First-principles data

r²SCAN+rVV10 predicts that AgPuBr₅ (silver plutonium bromide) in C2/c has a μ_0M_s of 0.20 T. DFT (r2SCAN) gives Ba2Ni4CuSi4 in C2/m a nearest-neighbour bond length d(Ni–Si) of 2.23 Å, a nearest-neighbour bond length d(Ni–Cu) of 2.43 Å and a nearest-neighbour bond length d(Ba–Si) of 3.38 Å.